Computed values

amorphous 2:1:1 indium-gallium-zinc oxide, 12 O atoms (those within 4 Å of the defect) at an O vacancy (charge 0; the missing O was bonded to 1 In, 2 Ga and 1 Zn; nearest metals Ga at 1.6 Å, Ga at 1.6 Å, In at 2.2 Å, Zn at 2.4 Å and In at 3.7 Å) by r2SCAN (remark: not checked against measurements; a learned potential made the glass) → mean initial-state O 1s binding-energy shift (relative to the same atoms without the defect) 0.07 eV
amorphous 1:3:6 indium-gallium-zinc oxide, 16 O atoms (those within 4 Å of the defect) at an O vacancy with one H 2.4 Å away (charge -1; as H on metal; the missing O was bonded to 2 In, 1 Ga and 1 Zn; the metals nearest to the vacant site are In at 1.7 Å, Ga at 1.9 Å, Zn at 2.3 Å, In at 2.6 Å and Zn at 3.4 Å) by r2SCAN (remark: not checked against measurements; a learned potential made the glass; it may ionize in a larger cell; metals trap two of the electrons, and in HSE06 such forms are almost never as stable as charge +1; without the cell's charged background, about 0.2 eV higher per unit of positive charge) → mean initial-state O 1s binding-energy shift (relative to the same atoms without the defect) -0.09 eV
amorphous 5:1:3 indium-gallium-zinc oxide, 18 non-hydroxyl O atoms (those within 4 Å of the defect) at an O vacancy holding two H (charge +2; as one H on metal and a hydroxyl; the missing O was bonded to 2 In and 2 Zn; nearest metals In at 1.9 Å, Zn at 2.1 Å, Zn at 2.2 Å, In at 2.6 Å and Zn at 3.7 Å) by r2SCAN (remark: not checked against measurements; a learned potential made the glass; without the cell's charged background, about 0.2 eV higher per unit of positive charge) → mean initial-state O 1s binding-energy shift (relative to the same atoms without the defect) 0.16 eV
amorphous 2:1:3 indium-gallium-zinc oxide, 11 O atoms (those within 4 Å of the defect) at interstitial H (charge -1; as H on metal; nearest metals Zn at 1.7 Å, Zn at 1.7 Å, Zn at 2.6 Å, Zn at 2.7 Å and Zn at 3.0 Å) by r2SCAN (remark: not checked against measurements; a learned potential made the glass; usually not the lowest form at this charge; includes a lasting rearrangement of the glass; without the cell's charged background, about 0.2 eV higher per unit of positive charge) → mean initial-state O 1s binding-energy shift (relative to the same atoms without the defect) -0.13 eV
amorphous 3:2:1 indium-gallium-zinc oxide, 11 O atoms (those within 4 Å of the defect) at interstitial H (charge -1; as H on metal; nearest metals Zn at 1.6 Å, In at 1.9 Å, In at 2.8 Å, Ga at 3.1 Å and In at 3.4 Å) by r2SCAN (remark: not checked against measurements; a learned potential made the glass; usually not the lowest form at this charge; includes a lasting rearrangement of the glass; without the cell's charged background, about 0.2 eV higher per unit of positive charge) → mean initial-state O 1s binding-energy shift (relative to the same atoms without the defect) 0.04 eV
amorphous 1:4:1 indium-gallium-zinc oxide, 10 O atoms (those within 4 Å of the defect) at an O vacancy (charge 0; the missing O was bonded to 2 Ga and 1 Zn; nearest metals Zn at 1.3 Å, Ga at 1.5 Å, Ga at 2.9 Å, Ga at 3.2 Å and Ga at 3.3 Å) by r2SCAN (remark: not checked against measurements; a learned potential made the glass) → mean initial-state O 1s binding-energy shift (relative to the same atoms without the defect) -0.15 eV
indium gallium oxide (amorphous, 3 In per 1 Ga), 12 O atoms (those within 4 Å of the defect) at an O vacancy (charge 0; the missing O was bonded to 4 In; nearest metals In at 1.7 Å, In at 2.3 Å, In at 2.6 Å, In at 2.7 Å and Ga at 2.9 Å) by r2SCAN (remark: not checked against measurements; a learned potential made the glass; it may ionize in a larger cell) → mean initial-state O 1s binding-energy shift (relative to the same atoms without the defect) 0.00 eV
amorphous In-Ga-Zn oxide (In:Ga:Zn = 3:1:2), 14 non-hydroxyl O atoms (those within 4 Å of the defect) at interstitial H (charge +1; as a hydroxyl; nearest metals Zn at 2.4 Å, In at 2.5 Å, Zn at 2.7 Å, In at 2.8 Å and Ga at 2.8 Å) by r2SCAN (remark: not checked against measurements; a learned potential made the glass; without the cell's charged background, about 0.2 eV higher per unit of positive charge) → mean initial-state O 1s binding-energy shift (relative to the same atoms without the defect) 0.11 eV
indium zinc oxide (amorphous, 1 In per 5 Zn), 10 O atoms (those within 4 Å of the defect) at an O vacancy (charge 0; the missing O was bonded to 4 Zn; nearest metals Zn at 1.6 Å, Zn at 1.7 Å, Zn at 1.8 Å, Zn at 2.5 Å and In at 3.0 Å) by r2SCAN (remark: not checked against measurements; a learned potential made the glass; it may ionize in a larger cell) → mean initial-state O 1s binding-energy shift (relative to the same atoms without the defect) 0.06 eV
amorphous Ga2O3, 13 O atoms (those within 4 Å of the defect) at an O vacancy (charge +2; the missing O was bonded to 4 Ga; nearest metals Ga at 2.1 Å, Ga at 2.2 Å, Ga at 2.3 Å, Ga at 2.5 Å and Ga at 3.4 Å) by r2SCAN (remark: not checked against measurements; a learned potential made the glass; without the cell's charged background, about 0.2 eV higher per unit of positive charge) → mean initial-state O 1s binding-energy shift (relative to the same atoms without the defect) 0.48 eV
indium gallium oxide (amorphous, 1 In per 5 Ga), 15 non-hydroxyl O atoms (those within 4 Å of the defect) at interstitial H (charge -1; as a hydroxyl; nearest metals Ga at 2.5 Å, Ga at 2.6 Å, Ga at 2.8 Å, Ga at 3.0 Å and Ga at 3.2 Å) by r2SCAN (remark: not checked against measurements; a learned potential made the glass; metals trap two of the electrons, and in HSE06 such forms are almost never as stable as charge +1; includes a lasting rearrangement of the glass; without the cell's charged background, about 0.2 eV higher per unit of positive charge) → mean initial-state O 1s binding-energy shift (relative to the same atoms without the defect) -0.09 eV
gallium zinc oxide (amorphous, 1 Ga per 1 Zn), 11 O atoms (those within 4 Å of the defect) at an O vacancy (charge 0; the missing O was bonded to 2 Ga and 1 Zn; nearest metals Ga at 1.5 Å, Ga at 1.6 Å, Zn at 2.3 Å, Zn at 3.3 Å and Ga at 3.6 Å) by r2SCAN (remark: not checked against measurements; a learned potential made the glass) → mean initial-state O 1s binding-energy shift (relative to the same atoms without the defect) 0.00 eV
indium zinc oxide (amorphous, 1 In per 1 Zn), 10 non-hydroxyl O atoms (those within 4 Å of the defect) at interstitial H (charge +1; as a hydroxyl; nearest metals In at 2.6 Å, In at 2.6 Å, In at 2.8 Å, Zn at 2.9 Å and Zn at 3.1 Å) by r2SCAN (remark: not checked against measurements; a learned potential made the glass; without the cell's charged background, about 0.2 eV higher per unit of positive charge) → mean initial-state O 1s binding-energy shift (relative to the same atoms without the defect) 0.08 eV
amorphous 2:1:2 indium-gallium-zinc oxide, 11 O atoms (those within 4 Å of the defect) at an O vacancy (charge 0; the missing O was bonded to 1 In, 1 Ga and 1 Zn; nearest metals Ga at 1.7 Å, Zn at 1.8 Å, Zn at 2.6 Å, In at 2.9 Å and Ga at 3.7 Å) by r2SCAN (remark: not checked against measurements; a learned potential made the glass) → mean initial-state O 1s binding-energy shift (relative to the same atoms without the defect) -0.11 eV
amorphous Ga-Zn oxide (Ga:Zn = 1:5), 10 non-hydroxyl O atoms (those within 4 Å of the defect) at interstitial H (charge -1; as a hydroxyl; nearest metals Zn at 2.3 Å, Zn at 2.4 Å, Zn at 2.5 Å, Ga at 2.5 Å and Zn at 2.7 Å) by r2SCAN (remark: not checked against measurements; a learned potential made the glass; metals trap two of the electrons, and in HSE06 such forms are almost never as stable as charge +1; includes a lasting rearrangement of the glass; without the cell's charged background, about 0.2 eV higher per unit of positive charge) → mean initial-state O 1s binding-energy shift (relative to the same atoms without the defect) -0.07 eV
indium zinc oxide (amorphous, 2 In per 1 Zn), 10 non-hydroxyl O atoms (those within 4 Å of the defect) at interstitial H (charge +1; as a hydroxyl; nearest metals In at 2.6 Å, In at 2.6 Å, In at 2.6 Å, In at 2.7 Å and Zn at 2.8 Å) by r2SCAN (remark: not checked against measurements; a learned potential made the glass; includes a lasting rearrangement of the glass; without the cell's charged background, about 0.2 eV higher per unit of positive charge) → mean initial-state O 1s binding-energy shift (relative to the same atoms without the defect) 0.04 eV